| Compound | Functional | Remark | Reaction enthalpy at 298 K [kJ/mol] |
|---|---|---|---|
| abstraction reaction IrF₆ + SiH₃ → IrF₅ + SiH₃F in the gas phase | PBE0-D3(BJ)//ωB97X-D3(BJ) | the same calculation in ωB97M-V missed its lab check on transition metals' reaction enthalpies; a ground state's spin is unsure; strong spin-orbit coupling is left out | -276.1 |